{"formula": "Tl3TaSe4", "sg": "I-43m", "xc": "r2SCAN+rVV10, without spin-orbit coupling, over all directions", "average electron effective mass [m_0]": 0.80}
{"formula": "Sc3MgN", "sg": "Pm-3m", "case": "(210)-oriented surface", "xc": "r2SCAN", "γ_surf [J/m²]": 1.63}
{"formula": "ZnPo", "sg": "F-43m", "case": "(110) surface", "xc": "r2SCAN", "γ_surf [J/m²]": 0.25}
{"formula": "AlTaO4", "sg": "C2/m", "xc": "r2SCAN+rVV10", "B_0 [GPa]": 205}
{"formula": "BiTaO4", "sg": "Pbcn", "xc": "G0W0@r2SCAN (with r2SCAN's spin-orbit coupling added)", "minimum vertical band gap from one-shot GW with spin-orbit coupling [eV]": 3.98, "lowest direct bandgap relative to the fundamental bandgap (one-shot GW with spin-orbit interaction) [eV]": 0.08}
{"formula": "LaMgCu2", "sg": "P63/mmc", "xc": "r2SCAN", "ΔE_f [eV/atom]": -0.15}
{"formula": "La2Pt4In3", "sg": "C2/m", "xc": "r2SCAN", "total magnetic moment per atom [μB/atom]": 0.00}
{"formula": "SrZnOS", "sg": "P63mc", "xc": "r2SCAN", "ΔE_f [eV/atom]": -2.05}
{"formula": "chalcopyrite CdSiSb2", "case": "(110)-oriented surface", "xc": "r2SCAN+rVV10", "γ_surf [J/m²]": 0.62}
{"formula": "NaTaN2", "sg": "R-3m", "xc": "r2SCAN", "total magnetic moment per atom [μB/atom]": 0.00}
{"formula": "CaZrN2", "sg": "R-3m", "xc": "HSE06", "N_v*K* (electrons, HSE06)": 4.4, "HSE06 conduction-band effective mass in the light-mass direction [m_0]": 0.32, "m_e* (HSE06, heaviest direction) [m_0]": 0.33, "assured n-type complexity factor calculated with the HSE06 hybrid functional": 4.4, "assured electron density-of-states effective mass (HSE06) [m_0]": 0.85, "minimum vertical separation between the two lowest conduction bands near the CBM (HSE06, up to 5 eV) [eV]": 4.53}
{"formula": "LiTi2N3", "sg": "Immm", "xc": "r2SCAN", "shear modulus G [GPa]": 152, "E [GPa]": 370}
{"formula": "Y2Cu2Ag", "sg": "Cmmm", "xc": "r2SCAN", "volume per atom [Å³ per atom]": 20.4}
{"formula": "Dy2Fe14Al3", "sg": "R3m", "xc": "r2SCAN", "mass per unit volume [g cm⁻³]": 7.35, "energy above the lowest-energy combination of other phases [meV/atom]": 20, "DOS at E_F [per eV per atom]": 0.57}
{"formula": "MnGaGe", "sg": "P4/nmm", "xc": "r2SCAN", "maximum local moment m_max [μB]": 3.43, "saturation magnetization [T]": 0.00, "abs((N_↑ − N_↓)/(N_↑ + N_↓)) at E_F [%]": 0.00, "energetic preference for ferromagnetism over the lowest-lying alternative ordering [meV per magnetic atom]": -19, "lab value": "ordered moment 1.66 μB (Cu2Sb type, for Mn, M(I) site), saturation magnetisation 0.417 T (293 K)"}
{"formula": "Cd4TeS3", "sg": "I-42m", "case": "(102)-oriented surface", "xc": "r2SCAN", "IP [eV]": 5.98}
{"formula": "MgSiAsP", "sg": "I212121", "xc": "HSE06", "calculated band-gap energy [eV]": 1.85}
{"formula": "DyCu2Ge2", "sg": "I4/mmm", "case": "(104)-oriented surface", "xc": "r2SCAN", "γ_surf [J/m²]": 1.19}
{"formula": "ZnMo2O4", "sg": "Ima2", "xc": "r2SCAN", "mass per unit volume [g cm⁻³]": 6.96, "energy above the lowest-energy combination of other phases [meV/atom]": 67, "atomization energy per atom [eV/atom]": 5.23, "DOS at E_F [per eV per atom]": 0.08}
{"formula": "Mn5Ge", "sg": "P21/m", "xc": "r2SCAN", "maximum local moment m_max [μB]": 3.78, "saturation magnetization [T]": 0.46, "abs((N_↑ − N_↓)/(N_↑ + N_↓)) at E_F [%]": 26, "energetic preference for ferromagnetism over the lowest-lying alternative ordering [meV per magnetic atom]": -118}
{"formula": "MgNiIr", "sg": "Imma", "case": "(013)-oriented surface", "xc": "r2SCAN", "vacuum work function [eV]": 4.30}
{"formula": "Mg2GeO4", "sg": "Pnma", "case": "Bi on Mg's site", "xc": "the study of a defect in HSE06 (with r2SCAN's lattice and size correction)", "distance of the deepest charge transition level from the closer band edge, calculated with HSE06 [eV]": 1.04}
{"formula": "Ca8La8NiCo7Nb8O48", "sg": "P1", "xc": "r2SCAN+U", "total magnetic moment per atom [μB/atom]": 0.01}
{"formula": "MnB2O4", "sg": "Pbcn", "case": "elements: metals", "xc": "r2SCAN+U", "lowest antisite pair formation energy [eV]": 2.42}